{"compound": "dimolybdenum nitride (Mo₂N)", "space_group": "I4₁/amd", "system": "vacancy-mediated Al diffusion, substitutional on the Mo site, paired with V_Mo", "method": "optB86b-vdW on r2SCAN geometries", "remark": "not checked against measurements; the host's order may not be its lowest; the perfect host can distort, which makes this less sure; may not be converged with the cell's size", "solute–vacancy binding enthalpy at 0 K (positive when the pair is bound) [eV]": 0.00}
{"compound": "TiAl3", "space_group": "I4/mmm", "system": "Pt migration by the vacancy mechanism, on Al's site, paired with a vacancy of Al", "method": "optB86b-vdW on r2SCAN geometries", "remark": "not checked against measurements; the host rearranges differently round the pair and the lone vacancy", "solute–vacancy binding enthalpy at 0 K (positive when the pair is bound) [eV]": 0.46}
{"compound": "NbN", "space_group": "P-6m2", "system": "Si migration by the vacancy mechanism, on Nb's site, paired with a vacancy of Nb", "method": "r2SCAN", "remark": "not checked against measurements", "solute–vacancy binding enthalpy at 0 K (positive when the pair is bound) [eV]": 1.49}
{"compound": "molybdenum hemicarbide (Mo₂C)", "space_group": "Pbcn", "system": "vacancy-mediated Co diffusion, substituting for Mo, with an Mo vacancy partner, cell setting a < c < b", "method": "r2SCAN", "remark": "not checked against measurements", "solute–vacancy binding enthalpy at 0 K (positive when the pair is bound) [eV]": 0.40}